Calculated properties

We ran DFT (r2SCAN) on an O atom (bonded to 2 In, 1 Ga and 1 Zn; 2.74 Å from the defect) at interstitial H (charge -1; as a hydroxyl; nearest metals Ga at 2.2 Å, Zn at 2.3 Å, In at 2.4 Å, In at 3.0 Å and In at 3.0 Å) in amorphous oxide with a metal composition of In:Ga:Zn = 2:1:1 (remark: not checked against measurements; a learned potential made the glass; it may ionize in a larger cell; metals trap two of the electrons, and in HSE06 such forms are almost never as stable as charge +1; without the cell's charged background, about 0.2 eV higher per unit of positive charge; with the core hole its sign may differ) and found that its O 1s XPS binding energy shift (initial-state approximation) referenced to the mean of all O sites in the defect-free film is -0.32 eV and its O 1s binding energy shift without final-state effects, relative to the same atom in the absence of the defect is -0.14 eV.

When an O atom (bonded to 3 In and 1 Zn; 3.51 Å from the defect) at an O vacancy with one H 3.9 Å away (charge -1; as H on metal; the missing O was bonded to 2 In and 1 Ga; the metals nearest to the vacant site are In at 1.6 Å, In at 2.0 Å, In at 2.9 Å, In at 3.5 Å and Ga at 3.5 Å) in amorphous InGaZnO$_{4}$ with a low mass density of 5.24 g cm⁻³ is calculated with DFT (r2SCAN) (remark: not checked against measurements; a learned potential made the glass; metals trap two of the electrons, and in HSE06 such forms are almost never as stable as charge +1; without the cell's charged background, about 0.2 eV higher per unit of positive charge; with the core hole its sign may differ), the O 1s XPS binding energy shift (initial-state approximation) referenced to the mean of all O sites in the defect-free film is 0.01 eV and the O 1s binding energy shift without final-state effects, relative to the same atom in the absence of the defect is -0.45 eV.

When an O atom (bonded to 1 Ga and 2 Zn; 3.04 Å from the defect) at an O vacancy holding one H (charge -1; as H on metal; the missing O was bonded to 2 Ga and 1 Zn; nearest metals Zn at 1.7 Å, Ga at 1.7 Å, Ga at 2.1 Å, Zn at 3.4 Å and Ga at 3.5 Å) in a-Ga-Zn-O (cation ratio Ga:Zn = 1:1) is calculated with DFT (r2SCAN) (remark: not checked against measurements; a learned potential made the glass; metals trap two of the electrons; without the cell's charged background, about 0.2 eV higher per unit of positive charge; with the core hole its sign may differ), the O 1s XPS binding energy shift (initial-state approximation) referenced to the mean of all O sites in the defect-free film is -0.64 eV and the O 1s binding energy shift without final-state effects, relative to the same atom in the absence of the defect is 0.00 eV.

We ran DFT (r2SCAN) on an O atom (bonded to 3 In and 1 Ga; 2.78 Å from the defect) at an O vacancy with one H 2.1 Å away (charge -1; as H on metal; the missing O was bonded to 2 In and 1 Ga; the metals nearest to the vacant site are Ga at 1.6 Å, In at 2.0 Å, In at 2.2 Å, In at 3.7 Å and Ga at 3.7 Å) in a-In-Ga-O (cation ratio In:Ga = 1:1) (remark: not checked against measurements; a learned potential made the glass; it may ionize in a larger cell; metals trap two of the electrons, and in HSE06 such forms are almost never as stable as charge +1; without the cell's charged background, about 0.2 eV higher per unit of positive charge; with the core hole its sign may differ) and found that its O 1s XPS binding energy shift (initial-state approximation) referenced to the mean of all O sites in the defect-free film is 0.31 eV and its O 1s binding energy shift without final-state effects, relative to the same atom in the absence of the defect is -0.25 eV.